First-principles data

Q: What does BEEF-vdW give for a (1 0 1)-oriented surface of TlCo<sub>2</sub>Se<sub>2</sub> (I4/mmm) (thickness t = 7.3 Å) (remark: doubtful: it includes the strain energy of another functional's geometry)?
A: The surface energy γ is 0.41 J m-2.

Task: estimate the r2SCAN result for a (1 1 0)-oriented surface of MnTa<sub>3</sub> (P4/mmm) (thickness t = 4.4 Å).
Answer: surface energy γ 2.80 J m-2